DFT results

Crystal & Case & Functional & Remark & Transition-state energy (relative to the free gas and the empty glass) [eV] & Activation barrier (from the molecule's lowest state beside the bond) [eV] \\
\hline
SiO$_{2}$ with an amorphous structure & reaction Si-O + H2 → Si-H + H-O of one molecule with one Si-O bond, scission of a representative 1.62 Å bond, with 4 O around the attacked silicon and 2 Si subtending 139° at the leaving oxygen & r²SCAN+rVV10 & barely checked against measurements; a learned potential made the glass; probably about 0.2 eV too low, to judge by coupled cluster on molecules; the highest of 2 saddles & 2.72 & 2.77 \\